Simulation summary

an optimally tuned hybrid (PBE-based) gives (As₄SeS₂)(As₄S₃)₂ (Cm) a tuned amount of Fock exchange in the short range of 31.5 % and a spread of the Wannier function used for tuning of 4.10 Å². HSE06 gives Sc2Ge2O7 (P41212) a computed band-gap energy of 5.93 eV. r2SCAN+U gives Sr₂IrVO₆ (I4/m) an energy relative to competing phases of 107 meV per atom. r2SCAN gives Sr₂Th₃Ge₃C (P6₃/mcm) an enthalpy of formation of -0.68 eV per atom. r2SCANh predicts that V₂Si₄O₁₃ (C2) has a computed band-gap energy of 3.91 eV. r2SCAN+rVV10 gives KLiTlMgSbSe₄ (R3m) a bulk modulus B0 of 39 GPa. r2SCAN gives the (310) surface of RhPt₆Ge (I4mm) a surface energy γ of 1.70 J m⁻². optB86b-vdW predicts that Ca₄Sb₂Se₃Cl₂ (R-3m) has a V/N of 28.4 Å3/atom.